First-principles data

compound & symmetry & case & theory & remark & result \\
\hline
NbPt$_3$Ni$_8$ & P3m1, #156 & neutral nickel-site vacancy (VNi) (site 1 of 4), supercell of 36 atoms & BEEF-vdW & - & near-Fermi-level density of states (DOS, window half-width ≈ 0.4 eV) 1.305 states/eV per atom; spin polarization around the Fermi energy -31.81 %; net spin magnetic moment per cell 9.193 μ_B; largest single-site spin moment (m$_{max}$) 0.580 μ_B \\
D019 MoCo$_3$ & - & substitutional cadmium impurity at the molybdenum site (CdMo), 1-in-6 replacement & HISS & - & near-Fermi-level density of states (DOS, window half-width ≈ 0.4 eV) 0.374 states/eV per atom; spin polarization around the Fermi energy 17.90 %; net spin magnetic moment per cell 32.27 μ_B; largest single-site spin moment (m$_{max}$) 1.945 μ_B \\
Ru3Ni & P-6m2 & Cu substituting for Ni, 1 in 9 & r2SCAN & - & near-Fermi-level density of states (DOS, window half-width ≈ 0.4 eV) 0.952 states/eV per atom \\
orthorhombic Pt$_3$Si & - & substitutional tin impurity at the silicon site (SnSi), 1-in-8 replacement & AM05 & - & near-Fermi-level density of states (DOS, window half-width ≈ 0.4 eV) 0.322 states/eV per atom \\
GdNiAl$_4$Ge$_2$ & R$\bar{3}$m, #166 & - & BEEF-vdW & - & near-Fermi-level density of states (DOS, window half-width ≈ 0.4 eV) 0.303 states/eV per atom; largest single-site spin moment (m$_{max}$) 6.744 μ_B \\
NbW$_3$Si$_8$ & P4/mmm, #123 & - & r2SCAN+SOC & - & near-Fermi-level density of states (DOS, window half-width ≈ 0.4 eV) 0.187 states/eV per atom \\
CaPt3PdB & P6/mmm & - & HSE06 & - & near-Fermi-level density of states (DOS, window half-width ≈ 0.4 eV) 0.321 states/eV per atom \\
Zr$_2$PS$_2$ & R$\bar{3}$m, #166 & - & r2SCAN+SOC & - & near-Fermi-level density of states (DOS, window half-width ≈ 0.4 eV) 0.334 states/eV per atom \\
NiCu$_2$Al & I$\bar{4}$m2, #119 & - & PBEsol & - & near-Fermi-level density of states (DOS, window half-width ≈ 0.4 eV) 0.404 states/eV per atom \\
Nb$_3$N$_2$ & R$\bar{3}$c, #167 & neutral nitrogen-site vacancy (VN), supercell of 40 atoms & OFR2 & - & near-Fermi-level density of states (DOS, window half-width ≈ 0.4 eV) 0.453 states/eV per atom \\
MgHf$_3$Pd$_4$ & P4/mmm, #123 & neutral magnesium-site vacancy (VMg), supercell of 32 atoms & r2SCAN & - & near-Fermi-level density of states (DOS, window half-width ≈ 0.4 eV) 0.710 states/eV per atom \\
Sr$_2$Pt$_3$PdAl$_4$ & P$\bar{4}$m2, #115 & - & PBEsol & - & near-Fermi-level density of states (DOS, window half-width ≈ 0.4 eV) 0.508 states/eV per atom \\
MnCoZn$_2$ & P4mm, #99 & - & r2SCAN & - & near-Fermi-level density of states (DOS, window half-width ≈ 0.4 eV) 0.506 states/eV per atom; spin polarization around the Fermi energy -22.76 %; largest single-site spin moment (m$_{max}$) 3.824 μ_B \\
YZrMo$_4$ & F$\bar{4}$3m, #216 & substitutional hafnium impurity at the zirconium site (HfZr), 1-in-4 replacement & r2SCAN & - & near-Fermi-level density of states (DOS, window half-width ≈ 0.4 eV) 0.858 states/eV per atom \\
L12 VCo$_3$ & - & - & r2SCAN & - & near-Fermi-level density of states (DOS, window half-width ≈ 0.4 eV) 0.795 states/eV per atom \\
CuAu$_{11}$Si$_2$ & Cm, #8 & pair in the far arrangement & rMS-RPBEl & - & near-Fermi-level density of states (DOS, window half-width ≈ 0.4 eV) 0.314 states/eV per atom \\
ScAuIn & P$\bar{6}$2m, #189 & neutral scandium-site vacancy (VSc), supercell of 27 atoms & r2SCAN & - & near-Fermi-level density of states (DOS, window half-width ≈ 0.4 eV) 0.425 states/eV per atom \\
Mn$_4$As$_6$S$_3$ & R3m, #160 & - & r2SCAN & doubtful: the average over energy may be far from the value at the Fermi level itself, and can even change the other way & near-Fermi-level density of states (DOS, window half-width ≈ 0.4 eV) 0.228 states/eV per atom \\
CaIrNi & C2/m & - & PBEsol & - & near-Fermi-level density of states (DOS, window half-width ≈ 0.4 eV) 0.729 states/eV per atom \\
Ta$_5$Nb$_2$Ni$_6$ & R$\bar{3}$m, #166 & - & HISS & - & near-Fermi-level density of states (DOS, window half-width ≈ 0.4 eV) 0.668 states/eV per atom \\
Ba3Mg6Cu2AgIn3 & Fmm2 & - & LDA & - & near-Fermi-level density of states (DOS, window half-width ≈ 0.4 eV) 0.615 states/eV per atom \\
CaYPt$_4$Sn$_2$ & P$\bar{6}$m2, #187 & - & LDA & - & near-Fermi-level density of states (DOS, window half-width ≈ 0.4 eV) 0.489 states/eV per atom \\
Co$_8$Ga & I4/mmm, #139 & substitutional zinc impurity at the cobalt site (ZnCo) (next to 11 Co and 1 Ga), 12.5% Zn-doped & r2SCAN & - & near-Fermi-level density of states (DOS, window half-width ≈ 0.4 eV) 0.753 states/eV per atom; spin polarization around the Fermi energy -61.90 %; net spin magnetic moment per cell 11.56 μ_B; largest single-site spin moment (m$_{max}$) 1.753 μ_B \\
Pt$_{13}$Ag$_3$ & P$\bar{6}$m2, #187 & substitutional iridium impurity at the platinum site (IrPt) (next to 2 Ag and 10 Pt), 1-in-26 replacement & r2SCAN & - & near-Fermi-level density of states (DOS, window half-width ≈ 0.4 eV) 1.008 states/eV per atom \\